formula & system & method & remark & lower-bound log10 uptake selectivity (rate on bare Si over rate on Al₂O₃) at 400 °C & lower-bound log10 uptake selectivity (rate on bare Si over rate on Al₂O₃) at 500 °C & lower-bound log10 uptake selectivity (rate on bare Si over rate on Al₂O₃) at 600 °C & upper limit of the log10 uptake rate ratio, bare Si vs. Al₂O₃, at 400 °C & upper limit of the log10 uptake rate ratio, bare Si vs. Al₂O₃, at 500 °C & upper limit of the log10 uptake rate ratio, bare Si vs. Al₂O₃, at 600 °C \\
\hline
adsorbate-free Si(100) with dimers buckled in a p(2×2) pattern relative to a-Al₂O₃ (OH coverage 7.2 nm⁻²) & initial uptake of (tert-butyl)phosphine with no inhibitor, precursor at 10 Pa & transition-state theory on rev-vdW-DF2//r²SCAN+rVV10 (no better than guessing on published processes) & this method missed its lab check on sticking probabilities; first steps on ideal surfaces, not a film's selectivity; one patch of a glass that a learned potential made; the limits are for a further step that takes 1 s or no time; the slab has a lower form; this approach missed its lab check on selectivity; uptake on Al2O3 may be too low; uptake on bare Si may be too low & 7.3 & 5.9 & 5.1 & 17.3 & 15.7 & 14.5 \\